| Formula | System | Theory | Remark | Integrated IR absorption intensity per cell, polarised along the surface normal [km/mol] |
|---|---|---|---|---|
| silicon (001) (clean, 2x1 reconstruction) | band of the wag of SiH2 bonded to two Ge (one mode per cell) at the reacting site after the step SiH2(g) → SiH2* (at neighbouring atoms of two dimers in one row (bare Ge and bare Ge)), A_cell = 2.4 nm² | r²SCAN+rVV10 | not checked against measurements; this method's intensities are noisy on Si and Ge, and weak ones by twofold or more; the product may have lower forms | 0.4 |
| SiO2(101) (α-cristobalite, 4.9 NH2/nm²) | band of the bend of NH bonded to two Si (one mode per cell) at the reacting site after the step N-H* + SiMe3(NMe2) → N-SiMe3* + HNMe2, A_cell = 1.6 nm² | rev-vdW-DF2 | not checked against measurements; one of several forms of this termination; the product may have lower forms | 89 |
| β-Si3N4(0001) functionalized with NH2 at 6.0/nm² and NH at 6.0/nm² | band of the antisymmetric Si-N stretch of NH bonded to two Si (one mode per cell) at the reacting site before the step N-H* + Hf(NEtMe)4 → N-Hf(NEtMe)3* + HNEtMe, A_cell = 1.5 nm² | DFT (PBEsol) | not checked against measurements; less sure, as it couples to atoms that were held | 2.0 |